Calculated properties

We ran HSE06 on MgZrN2 (I41/amd) and found that its theoretical Eg is 1.60 eV.
We ran r2SCAN+rVV10 on CsPbF3 (Amm2) and found that its modulus of rigidity is 5 GPa and its Young's modulus of elasticity is 14.3 GPa.
We ran r²SCAN on BaAuPb3 (C2/m) and found that its density ρ is 9.88 g cm⁻³, its E_coh is 3.22 eV per atom and its DOS at the Fermi level is 0.415 per eV per atom.
We ran r2SCAN+rVV10 on Cs3RbAgI3 (R-3m) (nonmagnetic calculation) and found that its cell volume per atom is 44.6 A^3/atom.
We ran r²SCAN on Ni7Ga9 (P-3m1) and found that its net magnetization is 0.00 μ_B/atom.
When CaLaSi2H2 (Amm2) is calculated with r²SCAN, the r2SCAN electron-phonon resistivity at 300 K in the lowest-resistivity direction is 23.24 micro-ohm cm, the ρ_max/ρ_min over crystal directions in r2SCAN is 3.39, the phonon-limited resistivity at 77 K from the Ziman formula (r2SCAN) is 5.39 micro-ohm cm, the temperature coefficient of resistivity (TCR) due to electron-phonon scattering at 300 K, calculated with r2SCAN is 0.404 % per K, the Drude relaxation time at 300 K (r2SCAN) is 10.7 fs and the ħω_p (r²SCAN) is 3.30 eV.
When Te2ICl (C2/m) is calculated with HSE06+D3, the theoretical Eg is 1.31 eV.
We ran r²SCAN on AlB3 (R-3m) and found that its theoretical Eg is 0.00 eV.
When ScBC (P-6m2) is calculated with PBEsol with the coupling to phonons, the γ is 0.84 mJ/(mol K²).
When In3SbTe2 (Immm) is calculated with linear response in PBEsol, the total EPC strength is 0.40.
We ran r2SCAN+rVV10, averaged at 300 K on Cs2AgAlI6 (Fm-3m) and found that its ⟨mh*⟩ is 1.22 m₀.
We ran r2SCAN+rVV10 on Sc2BiSb (P4/mmm) and found that its formation energy is -0.99 eV per atom.